## EuWO₄ (I4₁/a)
r2SCAN meta-GGA results
formation energy: -2.86 eV atom⁻¹

## In₆Al₆SbAs₁₁ (P1)
r2SCAN+rVV10 results
formation energy: -0.46 eV atom⁻¹

## Al₂WO₆ (P4₂/mnm)
HSE06 hybrid DFT results
formation energy: -2.66 eV atom⁻¹

## Zr₅Pd₆Sn₉ (P222₁)
r2SCAN meta-GGA results
formation energy: -0.67 eV atom⁻¹

## Pr₅Pt₂Bi (I4/mcm)
DFT (PBEsol) results
formation energy: -0.80 eV atom⁻¹

## Pt2Sb (Pnma)
r2SCAN meta-GGA results
formation energy: -0.21 eV atom⁻¹

## Cu₂Si₃O₇ (Cmc2₁)
r2SCAN+U+rVV10 results
formation energy: -2.37 eV atom⁻¹

## KBiO₃ (Cmcm)
HSE06 hybrid DFT results
formation energy: -1.05 eV atom⁻¹

## Zn₂₉PtTe₂₄S₆ (C2)
HSEsol results
formation energy: -0.60 eV atom⁻¹

## Bi₂Pt₂O₇ (Fd3̄m)
r2SCAN meta-GGA results
formation energy: -0.98 eV atom⁻¹

## NaSr₃SiS₃ (P1̄)
r2SCAN meta-GGA results
formation energy: -1.82 eV atom⁻¹

## TlMg₅Cd₂InTe₈ (P2₁/m)
r2SCAN meta-GGA results
formation energy: -0.81 eV atom⁻¹